| crystal | space group | case | functional | remark | isotropic ²⁷Al hyperfine coupling a [MHz] | axial ²⁷Al hyperfine coupling b (A∥ = a + 2b) [MHz] |
|---|---|---|---|---|---|---|
| monoclinic ZrO2 | P21/c | Al on Zr's site next to Sc on Zr's site, charge -1, spin 1/2, about C1 symmetry, nucleus: Al with 6 O at 1.86 to 2.05 Å, part of the defect, 2.05 Å from the atom with the most spin | DD-PBE0 on HSE06 geometries | this charge is never the stable one; the isotropic part lacks core polarization | -18.6 | 0.90 |
| α-Al2O3 | R-3c | Ca on Al's site next to Zr on Al's site, charge +1, spin 1/2, about C1 symmetry, nucleus: Al with 6 O at 1.80 to 2.01 Å, 1.97 Å from the atom with the most spin | DD-PBE0 on HSE06 geometries | the isotropic part lacks core polarization | -16.9 | -0.54 |
| wurtzite AlN | - | boron-for-aluminum substitution paired with a calcium-for-aluminum substitution, charge 0, spin 1/2, about Cs symmetry, nucleus: Al with 4 N at 1.87 to 1.92 Å, 1.92 Å from the atom with the most spin | HSE06 hybrid DFT | the isotropic part lacks core polarization | -24.6 | 1.11 |